| Crystal | Symmetry | Case | Method | Remark | Result |
|---|---|---|---|---|---|
| orthorhombic Pd6 Pt2 V1 | Fmmm, No. 69 | - | r²SCAN | - | DOS near EF (about ±0.4 eV) 1.008 states/eV per atom |
| La2Ni3Zn5 | P-4m2 | neutral Ni interstitial, 30-atom cell, from the pure elements | HSE | doubtful: it includes the strain energy of another functional's geometry | E_f 0.2 eV |
| orthorhombic Mn1 N3 Zn2 | Cmc21, No. 36 | - | r²SCAN | not the ground state | total magnetic moment per atom 0.3 μ_B/atom |
| Li2 O1 | - | slab model of the (311) surface, about 14 Å thick | GGA-PBEsol | - | valence band maximum below the vacuum level 4.2 eV |